Simulation summary

HSE06 hybrid DFT gives tetragonal Ag2MgSnS4 (space group I-4) a calculated least direct gap of 1.93 eV.

HSE06 hybrid DFT gives tetragonal ordered Cs0.5Rb0.5MgP (space group P4/nmm) a calculated least direct gap of 2.14 eV and a calculated band gap with spin-orbit coupling of 2.11 eV.